Within DFT-PBEsol, Ag4CoNi [P4/mmm] is found to have a formation energy per atom of 0.27 eV/atom.

BiNbOs [F-43m] was studied in PET-OMat-S (machine-learned potential), where its formation energy per atom equals 0.14 eV/atom.

Within AM05, CuNiRh [P4mm] (remark: doubtful: it includes the strain energy of another functional's geometry) is found to have a formation energy per atom of 0.11 eV/atom.

Within DFT-HSE06, Ag2AuCl6Na3 [C2/m] is found to have a formation energy per atom of -1.20 eV/atom.